Calculated properties

| Formula | Symmetry | System | Functional | Remark | Result |
|---|---|---|---|---|---|
| aqueous cleavage of the Si-O bond of Si-OH at a corner of the cube Si8O12, whose other corners bear H (a cluster model of SiO2) by OH⁻ | - | microsolvated by 3 extra waters, 1 mol/L etchant, associative route | ωB97M-V/SMD//B3LYP-D4 | this method missed its lab check | ΔG(separated reactants → reactant complex) at 25 °C -19.2 kJ mol⁻¹; relative Gibbs energy of TS1 (Si-O bond forming and H transfer, 25 °C, separated reactants taken as zero) 46.1 kJ mol⁻¹; free energy ΔG of the reaction intermediate referenced to infinitely separated reactants (adduct, 25 °C) 5.5 kJ mol⁻¹; ΔG(TS2, Si–O cleavage + H transfer) vs. separated reactants at 25 °C 45.7 kJ mol⁻¹; relative free energy of the product complex (PC) at 25 °C, with the sum of the isolated reactants set to zero -19.0 kJ mol⁻¹ |
| Tl atom dissolved interstitially in amorphous Al₂O₃ | - | in the 0 charge state, mean over the most stable site of each cell | DD-PBE0 on r²SCAN geometries | not checked against measurements; a learned potential made the glass; charge or spin leaves the guest in some cells; an electronic state is unsure | dissolution energy with respect to a free Tl atom 1.09 eV |
| amorphous multicomponent oxide with In, Ga and Zn cations in a mole ratio of 4:2:3 | - | O atom (bonded to 1 In and 3 Zn; 2.98 Å from the defect) at interstitial H (charge -1; as H on metal; nearest metals Zn at 1.6 Å, In at 2.0 Å, Zn at 2.7 Å, Zn at 2.8 Å and Zn at 3.1 Å) | LAK on r²SCAN geometries | such values missed their lab check; a learned potential made the glass; usually not the lowest form at this charge; includes a lasting rearrangement of the glass | oxygen-17 quadrupolar coupling C_Q -2.12 MHz |
| Ge atom dissolved interstitially in amorphous Ta₅₀Si₂₀N₃₀ | - | largest-void insertion with ionic relaxation, mean of the per-site values | DFT-r2SCAN | this method missed its lab check; a learned potential made the glass; the glass settled further at some sites; single hops understate the barrier to diffusion | min Em (single hop) 1.58 eV; E_sol at the TS of the minimum-barrier hop (vs. bulk Ge) 2.48 eV |
| the reaction Cu(iPr-amd)* → Cu(CH3CH(CH2)NC(CH3)NCH(CH3)CH3)* + H* on Al-terminated θ-CuAl2(001) precovered with 1.1 iPr-amd per nm² | - | 1.83 nm² cell, iPr-amd: N,N'-diisopropylacetamidinate | harmonic transition-state theory on RPBE//rev-vdW-DF2 | may be too fast, as any rise to the separated fragments isn't counted | log10 of the forward rate constant in s⁻¹ at 200 °C -3.6; log10 of the forward rate constant in s⁻¹ at 300 °C -0.8; log10 of the forward rate constant in s⁻¹ at 400 °C 1.1; log10 of the reactive uptake coefficient at 300 °C, excluding site blocking by the layer -2.7 |
| the reaction SiBrCl3* → SiCl3* + Br* on Si-terminated HfSi(210) (axes b < c < a) | - | - | RPBE//rev-vdW-DF2 | the path may rise further; only an estimate, as no saddle converged; the reactant is unbound in this method, so this means little | transition-state energy relative to the adsorbed reactant 0.49 eV |
| monoclinic ZrO₂ | - | (F_{O}–Nb_{Zr}) defect complex, charge 0, spin 1, on the O site with 3 Zr at a mean 2.09 Å, about C1 symmetry, nucleus: Zr with 7 O at 2.06 to 2.27 Å, 3.38 Å from the atom with the most spin | PBEsol on HSE06 geometries | - | Voronoi spin population of the atom 0.021 electrons |
| transfer of one chlorine atom from adsorbed Al(CH₃CH(CH₂)CH₃)Cl₂ to the Al/Ru-terminated RuAl(110) surface leaving adsorbed Al(CH₃CH(CH₂)CH₃)Cl | - | - | rev-vdW-DF2 | this method puts whole depositions too far uphill | ΔE_rxn (species adsorbed separately) 0.12 eV |
| bare Pt(111) | - | ordered monolayer of the phosphonic acid C4H11O3P (R-PO(OH)2 → RPO3* + H2, R = butyl), 3.75 molecules per nm², 1 per cell | BEEF-vdW on rev-vdW-DF2 geometries | this kind of calculation missed its lab check; such changes were mostly too negative | Φ_coated − Φ_uncoated -1.20 eV |
| F-decorated V_N near the interface between Al₂O₃ and Al₀.₂₅Ga₀.₇₅N(0001) | - | 1.5 Å from the Al₂O₃/Ga-face Al₀.₂₅Ga₀.₇₅N(0001) interface (interface 1), on the Al₀.₂₅Ga₀.₇₅N side | HISS | one site in one model; not checked against measurements | energy required to remove the F atom to a free neutral atom at fixed defect charge 0 5.59 eV; energy cost of removing the bound F as a free atom with EF at the conduction band edge of Al₀.₂₅Ga₀.₇₅N 4.87 eV |
| alpha-Al2O3 | R-3c | Au on Al's site, net spin 0 μB at charge +2 and 1 μB at charge +1 | DD-r²SCAN | such values missed their lab check | photon energy of vertical emission on electron capture at charge +2, if radiative 5.94 eV; E_opt (vertical), electron photoionization to the conduction band from charge +1 8.94 eV; Eem for hole capture at q = +1 (vertical, if radiative) 1.21 eV; vertical optical transition energy for hole ionization at q = +2 4.21 eV |
| zinc-blende GaSb | F-43m | Be on Ga's site next to a vacancy of Sb, charge +2, C3v symmetry, local vibrational mode: the highest of 2, 2-fold degenerate | DFT-r2SCAN | - | kinetic energy distribution (KED) fraction for the Be atom in the defect 0.95 |
| HCl-modified GaN(0001) (5.7 HCl adsorbed per nm², top Ga initially 75% NH₂-capped and 25% NH₃-capped) | - | removal of one surface atom as GaCl3(g), lateral cell area of 1.05 nm² | rev-vdW-DF2//r²SCAN+rVV10 | not checked against measurements; a rebuilt layer, which a real surface needn't reach; an upper bound; the polar slab has an unscreened field | energy required for removal at the least strongly held site found, any ligands being taken from the surface 3.49 eV |
| (101)-oriented alpha-cristobalite SiO₂ with a silanol number of 4.9 OH/nm2 (all single silanols) | - | reaction O-Sn(OMe)3* + H2O → O-Sn(OH)(OMe)2* + MeOH (co-reactant's ligand exchange; following O-H* + Sn(OMe)4 → O-Sn(OMe)3* + MeOH; the grafted Sn is bonded to one O and one OH of the surface), periodic cell with a 1.63 nm² cross section | r²SCAN+rVV10 | - | ZPE(TS) − ZPE(adsorbed reactants) -0.08 eV; vibrational zero-point contribution to the saddle-point energy relative to the reactants at infinite separation 0.02 eV; ZPE correction to E_ads (before reaction) 0.10 eV; reaction zero-point energy change ΔZPE (infinitely separated reactants to infinitely separated products) 0.05 eV |
| bare Co(0001) | - | C atom (bonded to H, O and C, and to Co of the surface) of intact adsorbed butanal, coverage 1.19 per nm² | r²SCAN+rVV10 | - | bonded C–H distance 1.09 Å; bonded C–O distance 1.37 Å; bond length d(C-C) 1.50 Å; C–Co(surf) bond length 1.99 Å; perpendicular height above the outermost heavy atom of the adsorbate-free substrate 2.1 Å |
| non-crystalline GeS₂ | - | reaction S-S + HBr → S-Br + H-S of one molecule with one S-S bond, single S–S bond (2.05 Å) chosen for a low TS energy, attacked S with 1 S and 1 Ge neighbours, leaving S with 1 S and 1 Ge neighbours at an angle of 101° to the bond | PBE0-D3(BJ) on r²SCAN+rVV10 geometries | a learned potential made the glass; the highest of 2 saddles | calculated Γ-point band gap of the cell at the transition state 2.79 eV |
| cubic BAs | F4̄3m, cubic | v_{As} center, total magnetic moment 0 μB for q = +1 and 1 μB for q = 0 | DFT-HSE06 | the same atoms are lower as another defect; such values missed their lab check | emission bandwidth at 0 K for electron capture by a center of charge +1 0.10 eV; luminescence band width at 0 K for capture of a hole by the defect with charge 0 0.10 eV |
| 5-fold site on the CrF₃(011̄2) surface | - | reaction Cr(acac)* + 2 F* → Cr vacancy + CrF2(acac)(g) at a top Cr atom (originally bonded to 5 F), lateral cell area of 1.27 nm² | rev-vdW-DF2//r²SCAN+rVV10 | not checked against measurements; includes a rearrangement of the surface; its electronic state is in doubt | energy cost of releasing the etch product from the surface into the gas phase 5.71 eV |
| the aqueous cleavage of the Ge-Ge bond of Ge(OGeH3)2(GeH3)-GeH3 (a cluster model of germanium under its native oxide) by HF | - | 3 further explicit waters, etchant at 1 mol/L, associative path | r²SCAN-D4/SMD//B3LYP-D4 | this method missed its lab check; rough, as its top isn't a saddle; ωB97M-V's barriers for Ge and SiGe are far above those from measured etch rates | ΔG‡(25 °C, largest rise from reactants or any earlier minimum) 121.4 kJ mol⁻¹; base-10 logarithm of the per-bond Eyring rate in s⁻¹ at 25 °C and an etchant concentration of 1 mol L⁻¹ -8.5 |
| W segregant at the N-terminated Rh(111)/WC-type TaN(0001) coincidence interface | - | solute occupying an Rh site 0.8 Å from the interface plane, one per 1.00 nm², surface cells matched 16:13, rotated by 13.9°, TaN strained 1.5% and 1.5% | DFT-r2SCAN | not checked against measurements; an idealized interface, with no sites tried inside the TaN | segregation energy from substitutional solution in bulk rhodium (negative when the solute is bound) -0.09 eV |
| gaseous TaF2 | - | name: tantalum difluoride | binary-encounter-Bethe (BEB) theory on G0W0 levels//ωB97X-D3(BJ) | not checked against measurements; a ground state's spin is unsure | σ_ion (total, electron impact, 70 eV) 7.59 Å²; σ_ion (total, electron impact, 100 eV) 7.61 Å²; σ_ion (total, electron impact, 200 eV) 6.43 Å²; σ_ion (total, electron impact, 500 eV) 4.02 Å²; σ_ion (total, electron impact, 1000 eV) 2.51 Å² |
| a-InZnO (In:Zn = 5:1) | - | O atom (bonded to 3 In at 2.05 to 2.22 Å), non-defective cell, melt-quench realization 3 | DFT-r2SCAN | such values missed their lab check; a learned potential made the glass | oxygen-17 quadrupolar coupling C_Q -3.33 MHz; quadrupolar asymmetry parameter ηQ 0.81 |
| bare Ge(100), with buckled dimers (p(2×2)) | - | surface Ge atom (bonded to 3 Ge, and to N of the adsorbate; 0.4 Å below the adsorbate-free surface's top heavy atom) beside the adsorbed product of the step SiH(NMe2)3 → SiH(NMe2)2* + NMe2*, coverage 0.78 per nm² | r²SCAN+rVV10 | the product may have lower forms | length of the shortest germanium–germanium bond 2.47 Å; longest Ge–Ge bond 2.56 Å; surface–adsorbate Ge–N bond length 1.87 Å |
| rhombohedral LaAlO3 | R-3c | Sr on La's site next to interstitial H, in its lowest form at each charge | HSEsol | rough, as the host's stress is far from linear; depends on the cell's size; not checked against measurements | defect relaxation volume for q = 0 2.8 Å^3; slope of the defect formation energy versus biaxial strain in the (001) plane (tensile positive) for charge state 0 107 meV/%; strain derivative of the defect formation energy for uniaxial stress along [100] (tensile strain positive), charge state 0, minimum over defect orientations 11 meV/%; strain sensitivity of the defect formation energy under [100] uniaxial tensile stress, signed maximum over orientations (q = 0) 34 meV/% |
| reaction HCl* → Cl* + H* on Ni-terminated δ-Ni2Si(100) (axes b < a < c) precovered with 5.7 Cl per nm² | - | simulation cell of 1.05 nm² in the surface plane | rev-vdW-DF2 | this method missed its lab check on clean surfaces' barriers; any barrier to entering the layer is left out | transition-state energy referenced to the vapor-phase reactant -0.40 eV |
| non-crystalline Zn₂SiO₄ | - | reaction Si-O + H2 → Si-H + H-O of one molecule with one Si-O bond, for one 1.6 Å Si–O bond chosen for a low-energy transition state, attacked Si bonded to 4 O, leaving O bonded to 1 Si and 1 Zn with a bond angle of 109° | r²SCAN on r²SCAN+rVV10 geometries | not checked against measurements; a learned potential made the glass; the search is unsure in glasses with a metal | energy of the pre-reaction complex relative to the gas-phase molecule and the bare glass 0.09 eV |
| the reaction CH3OH* → CH3* + OH* on Rh(111) precovered with 1.9 (EtCp) per nm² | - | 1.57 nm² cell | optB88-vdW//rev-vdW-DF2 | not checked against measurements | ΔE_rxn (species adsorbed separately) -0.13 eV |
| brookite TiO₂ with 1 Ti replaced by Ce in a cell of 16 formula units | - | P1, zero stress | r²SCAN+rVV10 | not checked against measurements; the brookite cell's phonons weren't tested | mean Ti–X distance (X = bonded atom) 1.945 Å; effective coordination number of Ti 5.7; mean Ce–X distance (X = bonded atom) 2.192 Å; effective coordination number of Ce 5.8 |
| cassiterite (SnO₂) | - | N_{O} center, C2v-symmetric defect, net charge -1 | PBEsol at r²SCAN's lattice | - | average N–Sn bond length over 3 bonds to the defect N 2.009 Å |
| amorphous multicomponent oxide with In, Ga and Zn cations in a mole ratio of 1:2:1 | - | O atom (neighbours Ga at 1.80 Å (which has 4 O), Ga at 1.85 Å (4 O), Zn at 2.11 Å (4 O); 2.68 Å from the defect) at an O vacancy holding one H (charge -1; as H on metal; the missing O was bonded to 2 Ga and 1 Zn; nearest metals Ga at 1.4 Å, Ga at 2.1 Å, Zn at 2.6 Å, Ga at 2.9 Å and Ga at 3.1 Å) | LAK on r²SCAN geometries | such values missed their lab check; a learned potential made the glass; it may ionize in a larger cell; metals trap two of the electrons, and in HSE06 such forms are almost never as stable as charge +1 | oxygen-17 quadrupolar coupling C_Q 5.43 MHz; quadrupolar asymmetry parameter ηQ 0.39 |
| lone W adatom on the Mg-alloyed Mo(110) surface, with Mg in 25% of top-layer sites | - | - | r²SCAN+rVV10 | not checked against measurements; the added element's arrangement is assumed | ΔE_hop, easy direction 2.335 eV; energy barrier for the exchange mechanism with a surface atom 2.188 eV |
| a 3-atom Au cluster on bare RuO2(110) | - | unreacted with the surface | RPBE | the same calculation in r2SCAN+rVV10 missed its lab check; the slab's magnetism may be an artefact | energy of the heaped or upright form relative to the flat-lying form -0.60 eV |